ZrHf₃S₅Se₃ [No. 8], -0.5% equibiaxial strain in (100) / r²SCAN+D3(BJ) / average electron effective mass 0.56 m0
TiZrSr₂O₆ [No. 99] / DFT (PBEsol) / mean atomic volume 13.0 Å^3/atom